First-principles data

AgAlTe2 in Pm was studied in PBEsol, where its E_f equals 0.0 eV/atom. Ca1 Mn1 N2 in No. 194 (spins alternating (10-10) planes) was studied in PBE, where its cell volume per atom equals 11 Å³/atom. InAlPBi in P3m1 (on the lattice of InAlPSb) was studied in PBE, where its calculated energy gap equals 0.0 eV. Within LAK, Ba1 Ca1 O6 Ti2 in No. 123 (P4/mmm order with 33% unlike pairs) (remark: doubtful: it includes the strain energy of another functional's geometry) is found to have a ΔE relative to the Fm-3m configuration of -22.26 meV atom⁻¹. Within PBE, Al2 Cd2 Ga1 In1 O8 in No. 6 is found to have an E_f of -1.9 eV/atom. Be3ZnO4 in I-42m (+0.5% biaxial strain in the (001) plane) was studied in PBEsol, where its static ε_r equals 8. S2 Se2 Sn1 Ti1 in No. 156 (-1% biaxial strain in the (0001) plane) was studied in MACE-MPA-0+D3(BJ) (machine-learned potential), where its elastic strain energy equals 2.159 meV atom⁻¹ and its average in-plane normal stress (+ tensile, − compressive) equals -1.584 GPa. C4 Ti3 V5 in No. 156 was studied in PBE, where its E_f equals -0.4 eV/atom.